Computed values

According to HSE06 on r²SCAN geometries, a Ga atom (bonded to 4 O; 3.39 Å from the defect) at an O vacancy (charge +2; the missing O was bonded to 1 In and 2 Zn; nearest metals In at 2.3 Å, Zn at 2.5 Å, Zn at 2.8 Å, Ga at 3.2 Å and Ga at 3.4 Å) in low-density amorphous InGaZnO4 (4.75 g/cm³) (remark: such values missed their lab check; a learned potential made the glass) has a C_Q(⁷¹Ga) of 25.9 MHz.
At the LAK on r²SCAN geometries level, a Ga atom (bonded to 5 O; to 6 O without the defect; 3.88 Å from the defect) at interstitial H (charge -1; as H on metal; nearest metals In at 1.8 Å, Zn at 2.0 Å, In at 2.8 Å, Ga at 2.9 Å and Zn at 3.2 Å) in amorphous In-Ga-Zn-O (In:Ga:Zn = 1:3:2) (remark: such values missed their lab check; a learned potential made the glass; usually not the lowest form at this charge) shows a C_Q(⁷¹Ga) of 20.1 MHz.
At the r²SCAN with semicore states level, a Ga atom (bonded to 5 O at 1.85 to 2.15 Å) (the lower in coupling of 2 such) in amorphous Ga2O3 (defect-free, quenched sample 2) (remark: such values missed their lab check; a learned potential made the glass) shows a C_Q(⁷¹Ga) of -22.9 MHz.